Calculated properties

## α-Al2O3 [R-3c], C interstitial defect, total spin moment of 1 μB in the +1 charge state and 0 μB in the 0 charge state, with a metastable structure in the 0 charge state
DD-r²SCAN results
remark: one charge is never the lowest (negative U); such values missed their lab check
structural relaxation energy of the q = +1 state from the atomic positions of the q = 0 state: 2.37 eV
structural relaxation energy of the q = 0 state from the atomic positions of the q = +1 state: 3.23 eV

## InGaZnO4 [P2/m], Cr on the Ga site, ordered-cation model, N↑ − N↓ equivalent to 1 μB at q = +2 and 2 μB at q = +1
HISS results
remark: such values missed their lab check
structural relaxation energy of the q = +2 state from the atomic positions of the q = +1 state: 1.15 eV
Huang–Rhys factor for lattice relaxation after the charge-state change +1 → +2, evaluated in charge state +2: 27
effective phonon energy ħΩ in charge state +2, along the +2/+1 configuration coordinate: 39 meV
structural relaxation energy of the q = +1 state from the atomic positions of the q = +2 state: 1.24 eV
Huang–Rhys factor for lattice relaxation after the charge-state change +2 → +1, evaluated in charge state +1: 29
effective phonon energy ħΩ in charge state +1, along the +2/+1 configuration coordinate: 38 meV

## diamond-cubic Ge [Fd-3m], Ir on Ge's site, net spin 1 μB at charge 0 and 0 μB at charge -1
DD-r²SCAN results
remark: the spin is unsure; such values missed their lab check
structural relaxation energy of the q = 0 state from the atomic positions of the q = -1 state: 0.16 eV
Huang–Rhys factor for lattice relaxation after the charge-state change -1 → 0, evaluated in charge state 0: 19
effective phonon energy ħΩ in charge state 0, along the 0/-1 configuration coordinate: 9 meV
structural relaxation energy of the q = -1 state from the atomic positions of the q = 0 state: 0.14 eV
Huang–Rhys factor for lattice relaxation after the charge-state change 0 → -1, evaluated in charge state -1: 13
effective phonon energy ħΩ in charge state -1, along the 0/-1 configuration coordinate: 11 meV

## wurtzite GaN [P63mc], vacancy of Ga, net spin 1 μB at charge -2 and 0 μB at charge -3
r2SCAN results
remark: such values missed their lab check
structural relaxation energy of the q = -2 state from the atomic positions of the q = -3 state: 0.31 eV
Huang–Rhys factor for lattice relaxation after the charge-state change -3 → -2, evaluated in charge state -2: 6.5
effective phonon energy ħΩ in charge state -2, along the -2/-3 configuration coordinate: 33 meV
structural relaxation energy of the q = -3 state from the atomic positions of the q = -2 state: 0.50 eV
Huang–Rhys factor for lattice relaxation after the charge-state change -2 → -3, evaluated in charge state -3: 10
effective phonon energy ħΩ in charge state -3, along the -2/-3 configuration coordinate: 41 meV

## monoclinic Ga2O3, Cr on the Ga site, Ga site, CN = 6 (O), d_avg = 2.00 Å, M = 1 μB (q = +2), 2 μB (q = +1), metastable at q = +2
r2SCAN results
remark: may be a broken-symmetry spin state; one charge would lose its carrier to a band; from an extrapolated curve; such values missed their lab check
structural relaxation energy of the q = +2 state from the atomic positions of the q = +1 state: 0.59 eV
Huang–Rhys factor for lattice relaxation after the charge-state change +1 → +2, evaluated in charge state +2: 12

## wurtzite AlN [P63mc], N on Al's site, net spin 1 μB at charge -1 and 2 μB at charge -2
DD-r²SCAN results
remark: such values missed their lab check
structural relaxation energy of the q = -1 state from the atomic positions of the q = -2 state: 1.30 eV

## monoclinic HfO2, Co interstitial defect, total spin moment of 1 μB in the 0 charge state and 0 μB in the -1 charge state
HISS results
remark: a lower electronic state was found; such values missed their lab check
structural relaxation energy of the q = 0 state from the atomic positions of the q = -1 state: 1.03 eV
Huang–Rhys factor for lattice relaxation after the charge-state change -1 → 0, evaluated in charge state 0: 30
effective phonon energy ħΩ in charge state 0, along the 0/-1 configuration coordinate: 28 meV
structural relaxation energy of the q = -1 state from the atomic positions of the q = 0 state: 1.06 eV
Huang–Rhys factor for lattice relaxation after the charge-state change 0 → -1, evaluated in charge state -1: 30
effective phonon energy ħΩ in charge state -1, along the 0/-1 configuration coordinate: 29 meV

## InP, O on the P site, total spin moment of 0 μB in the +1 charge state and 1 μB in the 0 charge state
r2SCAN results
remark: such values missed their lab check
structural relaxation energy of the q = +1 state from the atomic positions of the q = 0 state: 0.11 eV
Huang–Rhys factor for lattice relaxation after the charge-state change 0 → +1, evaluated in charge state +1: 4.8
effective phonon energy ħΩ in charge state +1, along the +1/0 configuration coordinate: 20 meV
structural relaxation energy of the q = 0 state from the atomic positions of the q = +1 state: 0.11 eV
Huang–Rhys factor for lattice relaxation after the charge-state change +1 → 0, evaluated in charge state 0: 4.6
effective phonon energy ħΩ in charge state 0, along the +1/0 configuration coordinate: 20 meV

## beta-Si3N4, Nb on the Si site, total spin moment of 0 μB in the -3 charge state and 1 μB in the -4 charge state, with a metastable structure in the -3 charge state
HSE06 results
remark: one charge is never the lowest (negative U); an unsure charge correction; such values missed their lab check
structural relaxation energy of the q = -3 state from the atomic positions of the q = -4 state: 0.76 eV
Huang–Rhys factor for lattice relaxation after the charge-state change -4 → -3, evaluated in charge state -3: 14
effective phonon energy ħΩ in charge state -3, along the -3/-4 configuration coordinate: 43 meV
structural relaxation energy of the q = -4 state from the atomic positions of the q = -3 state: 0.75 eV
Huang–Rhys factor for lattice relaxation after the charge-state change -3 → -4, evaluated in charge state -4: 14
effective phonon energy ħΩ in charge state -4, along the -3/-4 configuration coordinate: 42 meV

## diamond cubic Si [Fd-3m], interstitial C next to interstitial H, net spin 0 μB at charge +1 and 1 μB at charge 0
HISS results
remark: such values missed their lab check
structural relaxation energy of the q = +1 state from the atomic positions of the q = 0 state: 0.21 eV
Huang–Rhys factor for lattice relaxation after the charge-state change 0 → +1, evaluated in charge state +1: 8.8
effective phonon energy ħΩ in charge state +1, along the +1/0 configuration coordinate: 23 meV
structural relaxation energy of the q = 0 state from the atomic positions of the q = +1 state: 0.09 eV
Huang–Rhys factor for lattice relaxation after the charge-state change +1 → 0, evaluated in charge state 0: 4.3
effective phonon energy ħΩ in charge state 0, along the +1/0 configuration coordinate: 21 meV

## 4H-SiC [P63mc], vacancy of C next to a vacancy of Si, on the hexagonal site of Si and the quasi-cubic site of C, net spin 1 μB at charge +1 and 2 μB at charge 0
HISS results
remark: the spin is unsure; may be a broken-symmetry spin state; such values missed their lab check
structural relaxation energy of the q = +1 state from the atomic positions of the q = 0 state: 0.29 eV
Huang–Rhys factor for lattice relaxation after the charge-state change 0 → +1, evaluated in charge state +1: 4.4
effective phonon energy ħΩ in charge state +1, along the +1/0 configuration coordinate: 55 meV
structural relaxation energy of the q = 0 state from the atomic positions of the q = +1 state: 0.29 eV
Huang–Rhys factor for lattice relaxation after the charge-state change +1 → 0, evaluated in charge state 0: 4.4
effective phonon energy ħΩ in charge state 0, along the +1/0 configuration coordinate: 55 meV

## alpha-quartz SiO2, Pt interstitial defect, total spin moment of 1 μB in the -1 charge state and 0 μB in the -2 charge state, with a metastable structure in the -2 charge state
HISS results
remark: one charge is never the lowest (negative U); such values missed their lab check
structural relaxation energy of the q = -1 state from the atomic positions of the q = -2 state: 1.44 eV
Huang–Rhys factor for lattice relaxation after the charge-state change -2 → -1, evaluated in charge state -1: 66
effective phonon energy ħΩ in charge state -1, along the -1/-2 configuration coordinate: 18 meV
structural relaxation energy of the q = -2 state from the atomic positions of the q = -1 state: 1.97 eV
Huang–Rhys factor for lattice relaxation after the charge-state change -1 → -2, evaluated in charge state -2: 71
effective phonon energy ħΩ in charge state -2, along the -1/-2 configuration coordinate: 24 meV

## HfSiO4 [I41/amd], vacant Hf site, total spin moment of 0 μB in the 0 charge state and 1 μB in the -1 charge state
r2SCAN results
remark: one charge is never the lowest (negative U); from an extrapolated curve; such values missed their lab check
structural relaxation energy of the q = 0 state from the atomic positions of the q = -1 state: 1.20 eV

## monoclinic ZrO2 [P21/c], Re on Zr's site, net spin 2 μB at charge +1 and 3 μB at charge 0
DD-r²SCAN results
remark: a lower electronic state was found; such values missed their lab check
structural relaxation energy of the q = +1 state from the atomic positions of the q = 0 state: 1.42 eV
Huang–Rhys factor for lattice relaxation after the charge-state change 0 → +1, evaluated in charge state +1: 37
effective phonon energy ħΩ in charge state +1, along the +1/0 configuration coordinate: 34 meV
structural relaxation energy of the q = 0 state from the atomic positions of the q = +1 state: 1.70 eV
Huang–Rhys factor for lattice relaxation after the charge-state change +1 → 0, evaluated in charge state 0: 61
effective phonon energy ħΩ in charge state 0, along the +1/0 configuration coordinate: 25 meV

## ordered Ge0.25Si0.75 [P-4m2], Pd on the Si site, ordered alloy, Wyckoff position 1c coordinated by 4 Si atoms at 2.36 Å on average
r²SCAN with HSE06 band edges results
remark: unreliable, as a larger cell changes the relaxation energy greatly; this method missed its lab check on levels
relaxation energy E_rel (electron capture, initial charge +1): 0.19 eV
mean phonon energy of the q → q − 1 electron-capture transition with q = +1: 28 meV

## c-In2O3, P on the O site, total spin moment of 1 μB in the +4 charge state and 0 μB in the +3 charge state
HSE06 results
remark: it has rearranged away from the named sites; one charge is never the lowest (negative U); such values missed their lab check
structural relaxation energy of the q = +4 state from the atomic positions of the q = +3 state: 1.10 eV
structural relaxation energy of the q = +3 state from the atomic positions of the q = +4 state: 0.79 eV